Calculated properties

formula	case	functional	lowest Wiberg bond order from Mn to the ligand's phosphoryl O	highest Wiberg bond order from Mn to the ligand's phosphoryl O	minimum Mn–water Wiberg bond order	max Wiberg BO for Mn–aqua bonds
aqueous [Mn(C₂H₆O₇P₂)(H₂O)₄] complex	octahedral, sextet, ligand bound by 2 phosphoryl O, protonated at alcohol O and phosphoryl O ×2; ligand, in any protonation state: 1-hydroxyethane-1,1-diphosphonate	ωB97M-V/SMD//B3LYP-D4 with no outer waters	0.17	0.18	0.14	0.15